Calculated properties

magnesium tungstate (110) [P2/c] with a magnesium(101̄1) [P6₃/mmc] overlayer by r2SCAN+rVV10 with HSE06 band edges (remark: this method failed a lab check: a barrier's change between two metals on one substrate) => electron injection barrier 0.29 eV, hole injection barrier 4.52 eV